r2SCAN-D4//PBE0-D3(BJ) gives the gas-phase reaction CH2CCHCHCHCCH → CH2CCHCCCCH + H2 (remark: not checked against measurements) a reaction enthalpy at 298 K of 177.4 kJ/mol. PBEsol on rescaled r2SCAN geometries predicts that O_i migration in HfB2 (hafnium diboride) in P6/mmm (remark: not checked against measurements) has a migration barrier for 3D diffusion without ZPE correction of 0.99 eV and a 3D diffusion barrier with r2SCAN zero-point correction of 0.95 eV. harmonic transition-state theory on rev-vdW-DF2 predicts that the reaction Ni(Me-amd)2* → Ni(CH3NC(CH3)NCH2)(Me-amd)* + H* on Ni/Si-terminated NiSi(111) precovered with 2.6 N(CH3)2 per nm² (1.54 nm² cell, Me-amd: N,N'-dimethylacetamidinate) (remark: this method missed its lab check on clean surfaces' barriers; the surface itself rearranges; a bond is so stretched that an adsorbate may be little more than its pieces; the layer rearranges into a higher form than its reference, and a lower one may exist; only an estimate, as no saddle converged; may be too fast, as any rise to the separated fragments isn't counted) has a log10 k_fwd (s⁻¹) at 200 °C of 0.8, a log10 k_fwd (s⁻¹) at 300 °C of 3.0 and a log10 k_fwd (s⁻¹) at 400 °C of 4.5. HISS predicts that a carbon-for-lanthanum substitution (CLa) in A-type lanthanum(III) oxide (total magnetic moment 1 μB for q = +2 and 0 μB for q = +1) (remark: the same atoms are lower as another defect; such values missed their lab check) has an emission bandwidth at 0 K for electron capture by a center of charge +2 of 0.53 eV. rev-vdW-DF2//r2SCAN+rVV10 predicts that the reaction HF(g) → F(surface) + 1/2 H2(g) on F/GaAs(110) with 22.2 F atoms nm⁻² adsorbed on the originally clean surface (cell area 1.35 nm²) (remark: r2SCAN+rVV10 missed its lab check on metals; a rebuilt layer, which a real surface needn't reach) has a mean reaction energy between zero coverage and this coverage of -0.49 eV. r2SCAN on HSE06 geometries predicts that substitutional cadmium (CdGe) in Ge (germanium) (at the measured lattice, charge 0, spin 1, about C3v symmetry, nucleus: Ge with 4 Ge at 2.45 to 2.46 Å, 3.94 Å from the atom with the most spin, mean of 6 alike) (remark: probably depends on the cell's size; sensitive to the k-mesh; the isotropic part lacks core polarization) has an isotropic component of the germanium-73 hyperfine tensor of -1.97 MHz and a ⁷³Ge axial hyperfine parameter b (defined by A∥ = a + 2b) of -1.01 MHz. LC-ωPBE-D3(BJ)/SMD//B3LYP-D4 predicts that the breaking of the Zr-O bond in a cluster model of ZrO2, Zr(OH)2F-OZr(OH)3, on reaction with F⁻ in the aqueous phase (3 additional explicit water molecules, 1 M etchant, pathway in which the metal first binds the incoming group) (remark: this method missed its lab check; includes the metal's uptake of water; the metal may hold too few waters; forms with a further bridge, which can be much lower, were left out) has a G(reactant complex) − G(separated reactants) at 25 °C of -39.3 kJ/mol and a Gibbs energy of activation Δ‡G for TS1 measured from the isolated reactants (formation of the Zr-F bond, 25 °C) of -40.0 kJ/mol. r2SCAN with semicore states gives an O atom (bonded to 1 In, 1 Ga and 1 Zn at 1.82 to 2.23 Å) in In-Ga-Zn oxide (amorphous, 4:1:1 metal atomic ratio) (pristine, quenched model 7) (remark: such values missed their lab check; a learned potential made the glass) a ¹⁷O quadrupole coupling constant (C_Q) of 5.95 MHz. r²SCAN gives a Zn atom (neighbours O at 1.91, 1.92 and 2.09 Å; H at 1.67 Å; nearest metal Zn at 2.69 Å; 1.67 Å from the defect) at interstitial H (charge -1; as H on metal; nearest metals Zn at 1.7 Å, Zn at 1.7 Å, Zn at 2.5 Å, Zn at 2.7 Å and In at 3.0 Å) in amorphous In-Ga-Zn oxide (In:Ga:Zn = 2:1:3) (remark: not checked against measurements; a learned potential made the glass; usually not the lowest form at this charge; includes a lasting rearrangement of the glass; without the cell's charged background, about 0.2 eV higher per unit of positive charge; with the core hole its sign may differ) an initial-state Zn 1s binding energy relative to the average for zinc in the defect-free film of 0.57 eV and a defect-induced initial-state shift in the Zn 1s binding energy of the same atom of 0.27 eV. r²SCAN gives an O atom (bonded to 2 In and 2 Zn; 3.05 Å from the defect) at interstitial H (charge +1; as a hydroxyl; nearest metals Zn at 2.3 Å, Zn at 2.4 Å, Zn at 2.6 Å, Zn at 2.6 Å and Zn at 2.6 Å) in amorphous oxide of In and Zn in the atomic ratio 1:2 (remark: such values missed their lab check; a learned potential made the glass) a ¹⁷O quadrupole coupling constant (C_Q) of 5.53 MHz and an asymmetry parameter of the nuclear quadrupole interaction of 0.58. LAK with a full core hole on r2SCAN geometries gives an O atom (neighbours Zn at 1.92 Å (which has 5 O), Zn at 1.93 Å (4 O), Zn at 1.95 Å (4 O), Zn at 2.06 Å (5 O)) in amorphous oxide of In and Zn in the atomic ratio 1:5 (non-defective cell, melt-quench realization 1, spectrum broadened by 1 eV, photon energies calibrated using the experimental ZnO peak) (remark: not checked against measurements; a learned potential made the glass) a cross section at the 1st of 2 maxima in the O K-edge NEXAFS spectrum of 1.10 Mb and an absolute height of the 2nd of 2 peaks in the oxygen K-edge absorption spectrum of 0.73 Mb. rev-vdW-DF2 predicts that atomic I adsorbed on Si-terminated tetragonal MoSi2(112) precovered with 3.6 (Cp) per nm² (A = 1.65 nm²) (remark: this method missed its lab check on clean surfaces; the search may have missed a lower arrangement of the layer; the clean surface's cell may differ in width) has a change in adsorption energy relative to the clean surface (positive = weaker binding) of 0.60 eV. r2SCAN ΔSCF predicts that the nearest metal to an H on metal at an O vacancy holding one H (charge -1; with two electrons trapped on metals) in amorphous In-Ga oxide (In:Ga = 3:1) (remark: not checked against measurements; a learned potential made the glass; without the cell's charged background, about 0.2 eV higher per unit of positive charge; most sites may ionize in a larger cell; some sites aren't minima in HSE06; most sites are probably less stable than at charge +1) has a mean In 3d core-level binding-energy shift over 7 In sites (relative to the In mean in the defect-free film) of -0.02 eV, an In 3d binding energy minus its mean value in the defect-free film (minimum over 7 In sites) of -0.51 eV, an In 3d BE shift vs. the defect-free film's In mean (highest of 7 sites occupied by In) of 0.51 eV, an In 3d XPS binding energy shift from the indium average of the defect-free film, mean of the 3 sites coordinated to 4 O and 1 H of 0.02 eV and an In 3d XPS binding energy shift from the indium average of the defect-free film, mean of the 4 sites coordinated to 5 O and 1 H of -0.05 eV. rev-vdW-DF2 gives an ordered monolayer of the carboxylic acid C12H24O2 (R-COOH → RCOO* + H*, R = undecyl, H* on a surface anion) on bare GaN(10-10) (remark: this kind of calculation missed its lab check) a SAM packing density with the lowest energy per adsorbate (2.43 vs 3.04 vs 4.06) of 3.04 molecules/nm². TASK predicts that C_Si near the 4H-SiC(0001)/Al2O3 interface (3.4 Å into 4H-SiC from interface 1 (Si face, (0001), 4H-SiC/Al2O3), site bonded to 4 C) (remark: one site in one model; one charge is only metastable; the same calculation in HSE06 missed its lab check) has a Fermi level above the 4H-SiC VBM at which charge states +1 and 0 have equal formation energy of -0.56 eV, a Fermi level above the 4H-SiC VBM at which charge states 0 and -1 have equal formation energy of 3.34 eV and a Fermi level above the 4H-SiC VBM at which charge states 0 and -2 have equal formation energy of 3.09 eV. r²SCAN predicts that interstitial H in amorphous In-Ga-Sn-Zn oxide (In:Ga:Sn:Zn = 2:1:1:2) (averaged over samples, EF at the CBM, relative to ½H2) (remark: a learned potential made the glass; not checked against measurements) has a formation energy of the most favorable site in the +1 charge state of -1.36 eV and a formation energy E_f at the most favorable site for charge -1, with the -1 state restricted to the hydride of 1.13 eV.